{"formula": "1T-NbS2", "sg": "P-3m1", "case": "N substituting for S, 1 in 18", "xc": "GFN1-xTB (tight binding)", "remark": "doubtful: it relaxed to a cell whose proportions differ from the given one's by over 8%", "electronic DOS in a window of about ±0.4 eV centered on the Fermi energy [states/eV per atom]": 0.846}
{"formula": "tetragonal Ag-Cu-Zn compound AgCu₃Zn₄", "sg": "P4/mmm", "case": "neutral Vac_Zn center, periodic cell with 32 atoms", "xc": "DFT-LDA", "electronic DOS in a window of about ±0.4 eV centered on the Fermi energy [states/eV per atom]": 0.260}
{"formula": "NiPt3Pd8Tl4", "sg": "I4/mmm", "xc": "SOGGA", "electronic DOS in a window of about ±0.4 eV centered on the Fermi energy [states/eV per atom]": 0.918, "spin polarization near E_F [%]": -5.70, "highest spin moment of any atom [μ_B]": 0.211, "formation energy referenced to the P4/mmm phases of PtPd₂Tl and NiPd₂Tl [meV/atom]": 4.04}
{"formula": "rhombohedral Li₂SrAg₂P₂ (lithium strontium silver phosphide)", "sg": "R3̄m", "case": "Sn_P center, sublattice concentration 1/8", "xc": "MS-B86bl", "electronic DOS in a window of about ±0.4 eV centered on the Fermi energy [states/eV per atom]": 0.137}
{"formula": "monoclinic C₄Hf₈N₃", "sg": "C2/m", "case": "neutral N_C center (site 2 of 3), periodic cell with 30 atoms", "xc": "GGA-PBEsol", "electronic DOS in a window of about ±0.4 eV centered on the Fermi energy [states/eV per atom]": 0.231}
{"formula": "monoclinic Cu₅OSe₂", "sg": "P2₁/m", "case": "S_Se center, sublattice concentration 1/8", "xc": "r²SCAN", "electronic DOS in a window of about ±0.4 eV centered on the Fermi energy [states/eV per atom]": 0.362}
{"formula": "trigonal AlCNNb", "sg": "P3m1", "case": "Cl_C center, sublattice concentration 1/9", "xc": "GGA-PBEsol", "electronic DOS in a window of about ±0.4 eV centered on the Fermi energy [states/eV per atom]": 0.360}
{"formula": "AgCu2I4", "sg": "I-4", "case": "neutral Cu-on-Ag antisite, 35-atom cell", "xc": "r2SCAN-L", "electronic DOS in a window of about ±0.4 eV centered on the Fermi energy [states/eV per atom]": 0.819}
{"formula": "D88 Si₃Zr₅", "case": "Cu_Si center, sublattice concentration 1/12", "xc": "DFT-LDA", "electronic DOS in a window of about ±0.4 eV centered on the Fermi energy [states/eV per atom]": 0.620}
{"formula": "trigonal Mo₃Se₇TaTe", "sg": "P3m1", "xc": "HSE06+D3(BJ)", "electronic DOS in a window of about ±0.4 eV centered on the Fermi energy [states/eV per atom]": 0.177}
{"formula": "Mo5B2As", "sg": "I4/mcm", "xc": "WC", "electronic DOS in a window of about ±0.4 eV centered on the Fermi energy [states/eV per atom]": 0.696}
{"formula": "tetragonal Sc-Zn-Ga compound Sc₂ZnGa", "sg": "P4/mmm", "case": "In_Ga center, sublattice concentration 1/8", "xc": "SOGGA", "electronic DOS in a window of about ±0.4 eV centered on the Fermi energy [states/eV per atom]": 0.659}
{"formula": "rhombohedral TaNbW₂C₃ (tantalum niobium tungsten carbide)", "sg": "R3m", "xc": "rev-vdW-DF2", "electronic DOS in a window of about ±0.4 eV centered on the Fermi energy [states/eV per atom]": 0.447}
{"formula": "hexagonal Ti₂GaN (titanium gallium nitride)", "sg": "P6₃/mmc", "xc": "r²SCAN", "electronic DOS in a window of about ±0.4 eV centered on the Fermi energy [states/eV per atom]": 0.411}
{"formula": "cubic Zr-Nb-V compound ZrNbV₄", "sg": "F4̄3m", "xc": "HSE12", "electronic DOS in a window of about ±0.4 eV centered on the Fermi energy [states/eV per atom]": 1.092}
{"formula": "rhombohedral IMo₃S₃", "sg": "R3̄", "case": "neutral Sᵢ center, periodic cell with 28 atoms", "xc": "r2SCAN-L", "electronic DOS in a window of about ±0.4 eV centered on the Fermi energy [states/eV per atom]": 0.490}
{"formula": "rhombohedral Pt₂S₃ (platinum sulfide)", "sg": "R3̄m", "case": "neutral Vac_Pt center (3-fold site), periodic cell with 40 atoms", "xc": "rMS-RPBEl", "electronic DOS in a window of about ±0.4 eV centered on the Fermi energy [states/eV per atom]": 0.232}
{"formula": "TiV2", "sg": "Fd-3m", "xc": "MVS", "electronic DOS in a window of about ±0.4 eV centered on the Fermi energy [states/eV per atom]": 2.276}
{"formula": "monoclinic Mg₂AlNb₆C₃ (magnesium aluminum niobium carbide)", "sg": "Cm", "xc": "HSE03", "electronic DOS in a window of about ±0.4 eV centered on the Fermi energy [states/eV per atom]": 0.367, "formation energy referenced to the R3m phases of MgNb₂C and AlNb₂C [meV/atom]": 0.568}
{"formula": "trigonal Co-Au-In compound CoAu₂In₂", "sg": "P3m1", "case": "Ga_Au center (11-fold site), sublattice concentration 1/12", "xc": "HSE", "electronic DOS in a window of about ±0.4 eV centered on the Fermi energy [states/eV per atom]": 0.250, "highest spin moment of any atom [μ_B]": 2.035}
{"formula": "La3RhAg2In3", "sg": "P31m", "case": "neutral La vacancy, 27-atom cell", "xc": "optB88-vdW", "electronic DOS in a window of about ±0.4 eV centered on the Fermi energy [states/eV per atom]": 0.840}
{"formula": "CaPdAl6", "sg": "P4/mmm", "xc": "GGA-PBEsol", "electronic DOS in a window of about ±0.4 eV centered on the Fermi energy [states/eV per atom]": 0.286}
{"formula": "trigonal TaTi₂C₃ (tantalum titanium carbide)", "sg": "P3̄m1", "xc": "optPBE-vdW", "electronic DOS in a window of about ±0.4 eV centered on the Fermi energy [states/eV per atom]": 0.263}
{"formula": "L12 Pt₃Sn", "case": "Lu_Sn center, sublattice concentration 1/8", "xc": "r2SCAN+SOC", "electronic DOS in a window of about ±0.4 eV centered on the Fermi energy [states/eV per atom]": 0.348}